First-principles data

* rhombohedral Bi in R-3m, (0001) surface, 11.6 Å film: r2SCAN+D4 (remark: doubtful) vacuum work function 4.2 eV [experimental value: Bi (rhombohedral, R-3m): work function 4.34 eV]
* Ga3Ge2 in R-3m, (10-11) surface, 7.9 Å film: DFT-PBE vacuum work function 4.1 eV
* HfWC in P3m1, (11-20) surface, 7.7 Å film: DFT (LDA) vacuum work function 3.8 eV
* TiIrO4 in Cmmm, (010) surface, 6.5 Å film: PW91 vacuum work function 6.3 eV